Calculated properties

gaseous As(NH2)3, name: triaminoarsine | binary-encounter-Bethe (BEB) theory on G0W0 levels//ωB97X-D3(BJ) (remark: this method missed its lab check) | peak value of the total electron ionisation cross-section Q$_{ion}$ 12.6 Å²